Crystal  Space group  Case  Theory  Result  experiment
B3AsSb2  P3m1  -  PBEsol  bulk modulus B_0 114 GPa  -
PbAlAsSe  P4/mmm  in the unit cell of SnAlAsSe  PBEsol  density of states within about 0.2 eV of the Fermi energy 0.221 states/eV per atom; average Fermi velocity 10.09 10⁵ m/s  -
CoPtCu2  P4mm  -  EAM (force field)  cell volume per atom 12.1 A^3/atom  -
3C-SiC  -  -  B3PW91  calculated min. direct gap 6.192 eV  smallest direct gap 6.0 eV (3C, 298 K)